{"compound": "HgAsP", "space_group": "C2", "method": "PET-MAD-S 1.6 (machine-learned potential)", "remark": "doubtful: it relaxed to a cell whose proportions differ from the given one's by over 8%", "average volume per atom [A^3/atom]": 23.4}
{"compound": "GeO2", "space_group": "#141", "method": "PBEsol", "CBM effective mass [m_0]": 0.27}
{"compound": "Ca2Pb4Se3S3", "space_group": "#10", "method": "r2SCAN", "lowest ω_opt(Γ) (< 0 if imaginary) [cm⁻¹]": 18.88, "mean high-frequency relative permittivity": 9.029, "orientationally averaged refractive index in the long-wavelength limit": 3.005}
{"compound": "VCu8", "space_group": "I4/mmm", "system": "on the lattice of VRh8", "method": "HSE06", "net spin moment [μB per atom]": 0.41}
{"compound": "TiTaPt2AlCu3", "space_group": "Pmm2", "system": "-3% biaxial strain in the (001) plane", "method": "MACE-MPA-0 (machine-learned potential)", "average volume per atom [A^3/atom]": 14.3}
{"compound": "NaAu5Zn", "space_group": "#119", "method": "MACE-MPA-0 (machine-learned potential)", "C44 [GPa]": 14.91, "isotropic Poisson ratio (VRH)": 0.390, "longitudinal sound velocity vl (polycrystalline) [km s⁻¹]": 2.944, "aggregate shear-wave velocity VS [km s⁻¹]": 1.248, "Debye temperature from elastic constants [K]": 157.0}
{"compound": "Ru2NiAl2", "space_group": "#107", "system": "uniaxially strained by +2.4% along [001]", "method": "PET-OMat-S (machine-learned potential)", "average volume per atom [A^3/atom]": 13.1}
{"compound": "CoNi7B4", "space_group": "#35", "method": "LDA", "net spin moment [μB per atom]": 0.00}
{"compound": "Ti4GaC3 MAX phase", "system": "-1% (0001) biaxial strain", "method": "r2SCAN", "DOS within ~0.4 eV of EF [states/eV per atom]": 0.248, "E(ε) − E(0) [meV/atom]": 3.558, "direction-averaged in-plane stress σip (positive for tension) [GPa]": -4.761}
{"compound": "NaLi2Rh3S6", "space_group": "#148", "system": "uniaxially strained by +0.8% along [0001]", "method": "PBEsol", "average volume per atom [A^3/atom]": 16.3}
{"compound": "Ga4NbSe8", "space_group": "#12", "method": "SevenNet-0 (machine-learned potential)", "lowest ω_opt(Γ) (< 0 if imaginary) [cm⁻¹]": 39.75}
{"compound": "GeSe2", "space_group": "#92", "method": "r²SCAN-L", "directional harmonic mean hole mass ⟨1/mh*⟩⁻¹ [m_0]": 0.698}